DFT results

When tetragonal TlLa2VMo2O12 (space group P4/nbm) is calculated with DFT-r2SCAN, the density is 5.71 g/cm³, the energy above competing phases is 52 meV/atom and the cohesive energy is 6.01 eV/atom.
We ran Boltzmann equation in PET-MAD, on a structure that the potential relaxed and DFT didn't on orthorhombic TiGeO4 (space group Cmmm) (temperature: 300) and found that its mean lattice thermal conductivity at 300 K by the Boltzmann equation in a learned potential is 17.68 W/(m K), its lattice thermal conductivity in its best direction at 300 K by the Boltzmann equation in a learned potential is 25.18 W/(m K), its lattice thermal conductivity in its worst direction at 300 K by the Boltzmann equation in a learned potential is 12.56 W/(m K), its ratio of the best direction's lattice thermal conductivity to the worst's at 300 K by the Boltzmann equation in a learned potential is 2.00, its mean lattice thermal conductivity with one isotope of each element at 300 K by the Boltzmann equation in a learned potential is 17.96 W/(m K) and its mean width of the phonons, as a share of their frequency, at 300 K by the Boltzmann equation in a learned potential is 2.40 %.